Within DFT-PBEsol, FrUTaO$_{6}$ [P2$_{1}$/m, no. 11] is found to have a volume of 17 Å3/atom.